Calculated properties

DFT-r2SCAN predicts that orthorhombic YbLaS₃ (Pnma) (at 300 K) has a median mean free path of heat carriers of 14 nm, a median group velocity of heat-carrying phonons of 1.7 km/s and a median heat-carrier lifetime of 7.1 ps.
DFT-r2SCAN gives TiFeRuGe (F-43m) (at 600 K) a median mean free path of heat carriers of 16 nm, a median group velocity of heat-carrying phonons of 3.1 km/s and a median heat-carrier lifetime of 5.4 ps.
DFT-r2SCAN gives Gd2Ge2O7 (P41212) (at 600 K) a median mean free path of heat carriers of 13 nm, a median group velocity of heat-carrying phonons of 2.3 km/s and a median heat-carrier lifetime of 5.3 ps.
r2SCAN+rVV10 predicts that hexagonal LuCsS₂ (P6₃/mmc) (at 600 K) has a median mean free path of heat carriers of 13 nm, a median group velocity of heat-carrying phonons of 2.0 km/s and a median heat-carrier lifetime of 6.7 ps.
DFT-r2SCAN gives ScUS3 (Cmcm) (at 600 K) a median mean free path of heat carriers of 8.7 nm, a median group velocity of heat-carrying phonons of 2.4 km/s and a median heat-carrier lifetime of 5.3 ps.
DFT-r2SCAN gives hexagonal InMnY₃S₇ (P6₃) (at 600 K) a median mean free path of heat carriers of 11 nm, a median group velocity of heat-carrying phonons of 2.5 km/s and a median heat-carrier lifetime of 3.9 ps.
DFT-r2SCAN gives AgZnScF6 (P-31c) (at 300 K) a median mean free path of heat carriers of 4.4 nm, a median group velocity of heat-carrying phonons of 1.7 km/s and a median heat-carrier lifetime of 2.8 ps.
DFT-r2SCAN predicts that tetragonal PtNd₂BaO₅ (P4/mbm) (at 300 K) has a median mean free path of heat carriers of 12 nm, a median group velocity of heat-carrying phonons of 2.3 km/s and a median heat-carrier lifetime of 5.3 ps.
DFT-r2SCAN gives rhombohedral Ga₄B₆O₁₅ (R3) (at 600 K) a median mean free path of heat carriers of 26 nm, a median group velocity of heat-carrying phonons of 3.8 km/s and a median heat-carrier lifetime of 6.1 ps.
DFT-r2SCAN predicts that monoclinic AgAsO₂ (C2) (at 300 K) has a median mean free path of heat carriers of 15 nm, a median group velocity of heat-carrying phonons of 1.8 km/s and a median heat-carrier lifetime of 7.6 ps.
DFT-r2SCAN predicts that rhombohedral holmium oxide fluoride (at 600 K) has a median mean free path of heat carriers of 9.2 nm, a median group velocity of heat-carrying phonons of 2.8 km/s and a median heat-carrier lifetime of 3.3 ps.
DFT-r2SCAN gives ZnAl2S4 (I-4) (at 300 K) a median mean free path of heat carriers of 180 nm, a median group velocity of heat-carrying phonons of 3.3 km/s and a median heat-carrier lifetime of 45 ps.
DFT-r2SCAN predicts that calcite-type scandium orthoborate (at 300 K) has a median mean free path of heat carriers of 33 nm, a median group velocity of heat-carrying phonons of 4.3 km/s and a median heat-carrier lifetime of 7.0 ps.
r2SCAN+U predicts that rhombohedral VIn₂ScO₆ (R3) (at 300 K) has a median mean free path of heat carriers of 43 nm, a median group velocity of heat-carrying phonons of 3.3 km/s and a median heat-carrier lifetime of 11 ps.
r2SCAN+rVV10 gives orthorhombic CsPSeS₂ (Immm) (at 300 K) a median mean free path of heat carriers of 8.9 nm, a median group velocity of heat-carrying phonons of 1.6 km/s and a median heat-carrier lifetime of 4.6 ps.
DFT-r2SCAN gives cubic Nd₂O₃ (neodymia) (Ia3̄) (at 600 K) a median mean free path of heat carriers of 69 nm, a median group velocity of heat-carrying phonons of 2.7 km/s and a median heat-carrier lifetime of 21 ps.